Compound & Space group & System & Method & Remark & Surface energy γ [J m⁻²] \\
\hline
SrMgAu$_2$Ge$_2$ (11$\bar{2}$0) & P$\bar{3}$m1 & 6.6 Å thin film & r2SCAN+SOC & - & 0.91 \\
HfCuGe2 & P4/nmm & (100) surface, 5.6 Å film & r2SCAN+SOC & doubtful: it includes the strain energy of another functional's geometry & 1.85 \\
HfZrBiSb (11$\bar{2}$0) & P$\bar{3}$m1 & 10.3 Å thin film & HSE12s & doubtful: it includes the strain energy of another functional's geometry & 1.18 \\
K$_2$MgH$_3$F (001) & Immm & 13.3 Å thin film & HISS & doubtful: it includes the strain energy of another functional's geometry & 0.13 \\